DFT results

Crystal & Space group & Method & Wavenumber of the lowest-lying optical phonon at the Brillouin zone centre (negative if imaginary) [cm-1] \\
\hline
MnRu2Al3 & P4/mmm & SevenNet-l3i5 (machine-learned potential) & 88.66 \\